1. clean Si(100)-p(2×2) with buckled dimers, surface Si atom (bonded to 3 Si, and to Cl of the adsorbate; 0.3 Å below the adsorbate-free surface's top heavy atom; one of 2 alike) beside reacted SOCl2 (split into OS (on Si) and 2 × Cl (on Si)), coverage 0.85 per nm²: PBEsol ΔSCF on r2SCAN+rVV10 geometries (remark: its lab check passed, but had no case like this; other products may be lower) E_B(Si 2p3/2) (adsorbate-free surface E_vac = 0, calibrated to one experimental line) 105.04 eV, ΔE_B(Si 2p3/2) relative to the substrate line 0.70 eV
2. α-cristobalite SiO2(101) surface with 2.4 OSi(CH3)3 and 2.4 OH groups per nm², surface Si atom (bonded to O and 2 C, and to O of the adsorbate; 1.3 Å below the adsorbate-free surface's top heavy atom) beside reacted acetone (turned into C4H9O (with CH3 from the slab, on Si)), coverage 0.61 per nm²: PBEsol ΔSCF on r2SCAN+rVV10 geometries (remark: its lab check passed, but had no case like this; one of several forms of this termination; other products may be lower) E_B(Si 2p3/2) (adsorbate-free surface E_vac = 0, calibrated to one experimental line) 105.96 eV, ΔE_B(Si 2p3/2) relative to the substrate line -1.62 eV